Simulation summary

Calculations on a C atom (in C5H5MgO3; bonded to H, 2 C and Mg) of the adsorbed product of the step O-Mg(C5H5)* + O3 → O-Mg(C5H5O3)* (earlier: MgCp2 binds at O-H and loses Cp as CpH) on α-cristobalite SiO2(101) with 4.9 single silanols per nm² (coverage 0.61 per nm²) with r2SCAN ΔSCF on r2SCAN+rVV10 geometries (remark: not checked against measurements; the product may have lower forms) yield a carbon 1s core-electron binding energy shift (ΔCEBE) relative to the C site bonded to H, 2 C and Mg in a free magnesocene molecule of -1.63 eV, a carbon 1s initial-state core-level shift relative to C bonded to H, 2 C and Mg in gaseous MgCp2 of -0.92 eV and a CLS_FS of C 1s with respect to C bonded to H, 2 C and Mg in gaseous MgCp2 of -0.71 eV.